Computed values

Formula  Space group  Case  Theory  Remark  Defect formation energy [eV]
TaVMn2Ir2Al2  P-4m2  neutral vanadium-on-Mn antisite defect, 32-atom host supercell, chemical potentials taken from the elemental phases  r2SCAN  -  0.14
Mg3La3AuIn2  P31m  neutral Mg-on-In antisite, 27-atom cell, from the pure elements  HSE06  doubtful: it includes the strain energy of another functional's geometry  1.49
Sr3CaSn4O12  Pm  V_O (q = 0) center (site 3 of 8), 40-atom host supercell, chemical potentials taken from the elemental phases  PBEsol  -  4.21
TiNbV4  F-43m  neutral vanadium-on-Ti antisite defect, 24-atom host supercell, chemical potentials taken from the elemental phases  LAK  doubtful: it includes the strain energy of another functional's geometry  -0.10
WMnPd14  P4/mmm  neutral Pd vacancy (site 2 of 5), 32-atom cell, from the pure elements  SevenNet-0 (machine-learned potential)  -  1.08
Bi5SbS3Te6  -  V_S (q = 0) center (site 1 of 3) in a sheet, 30-atom host supercell, chemical potentials taken from the elemental phases  PET-OMat-S+D3(BJ) (machine-learned potential)  -  1.76
IrAg2Zn5  C2/m  neutral Zn-on-Ir antisite, 32-atom cell, from the pure elements  r2SCAN  doubtful  1.12
HfNb2TiO8  C2  neutral Nb vacancy, 36-atom cell, from the pure elements  vdW-DF-C09  doubtful: it includes the strain energy of another functional's geometry  0.80
Ti3B2  P4/mbm  neutral Ti vacancy (12-fold site), 30-atom cell, B-rich  PBEsol  -  0.96
Cd6SSeTe4  P3m1  neutral Te vacancy (site 1 of 4), 36-atom cell, from the pure elements  LDA  doubtful: it includes the strain energy of another functional's geometry  2.94
Rh2AgGa2  P4/mbm  neutral Ga vacancy, 30-atom cell, from the pure elements  HSE06  doubtful: it includes the strain energy of another functional's geometry  2.96
InGa2N2As  P3m1  neutral Ga vacancy (next to 4 As), 48-atom cell, from the pure elements  MACE-MPA-0+D3(BJ) (machine-learned potential)  -  0.54
Cu2GeTe3  P1  neutral Te-on-Ge antisite (site 1 of 4), 24-atom cell, from the pure elements  LDA  -  1.08
Mo3Ru  Pm-3n  neutral Ru vacancy, 32-atom cell, Ru-rich  PBEsol  -  3.00
double perovskite Cs2NaSbCl6  -  Li_i (q = 0) center, 30-atom host supercell, chemical potentials taken from the elemental phases  r2SCAN  -  -0.61
HfSn3S4Se4  P3m1  V_Sn (q = 0) center (site 2 of 3), 36-atom host supercell, chemical potentials taken from the elemental phases  r2SCAN+D3(BJ)  -  3.05
NaZnSO4F  C2/c  V_S (q = 0) center, 32-atom host supercell, chemical potentials taken from the elemental phases  PBEsol  -  14.11
MgSn2O5  Cmc2_1  V_O (q = 0) center (site 3 of 5), 32-atom host supercell, chemical potentials taken from the elemental phases  HSE06  -  4.20
NiAgS4  P2/c  neutral Ag vacancy, 24-atom cell, from the pure elements  r2SCAN  -  0.78
Nb2WMoSe8  P1  V_Se (q = 0) center (site 7 of 8), 24-atom host supercell, chemical potentials taken from the elemental phases  HSE06  doubtful: it includes the strain energy of another functional's geometry  2.50
MgPt3O8  R-3m  Cu_i (q = 0) center, 48-atom host supercell, chemical potentials taken from the elemental phases  r2SCAN+D3(BJ)  -  -1.82
MgRuIrGe  F-43m  Ir_Ru (q = 0) center, 32-atom host supercell, chemical potentials taken from the elemental phases  optB88-vdW  doubtful: it includes the strain energy of another functional's geometry  -0.41
NaTl2MnCl6  I4/m  Tl_i (q = 0) center, 30-atom host supercell, chemical potentials taken from the elemental phases  HSE06  doubtful: it includes the strain energy of another functional's geometry  -0.43
InBi4Se7  P-3m1  neutral Bi vacancy (site 1 of 2), 36-atom cell, from the pure elements  rVV10  -  0.89